Sr2InGaO5 (Cmc21) / DFT-r2SCAN / hole mass (along c): 1.2 m_e / hole mass (along a): 4.8 m_e